{"formula": "ZnZr2Al2", "sg": "I4/mmm", "xc": "PET-MAD-S 1.6 (machine-learned potential)", "c44 [GPa]": 91.74, "polycrystalline Poisson's ratio ν (Hill average)": 0.300, "polycrystalline longitudinal elastic wave velocity vl [km/s]": 5.473, "transverse wave speed cT in a polycrystalline solid [km/s]": 2.924, "θD from the mean sound velocity [K]": 370.4}
{"formula": "Ag4Rh", "sg": "I4/m", "case": "ε_[001] = -1.2%, uniaxial", "xc": "r2SCAN", "atomic volume [Å³/atom]": 16.4}